Computed values

With r2SCAN meta-GGA, we obtain for ZrNiRhPt (#47) an imaginary part of the interband dielectric function at 3 eV of 27 and an imaginary part of the interband dielectric function at 5 eV of 8.9.